DFT results

[PW6B95-D3(BJ)//ωB97X-D3(BJ)] the reactant complex of the gas-phase insertion SiH2Cl2 + GeH2 → GeH3SiHCl2, singlet (remark: not checked against measurements): H(298 K) − ΣH(free reactants, 298 K) = -39.3 kJ mol⁻¹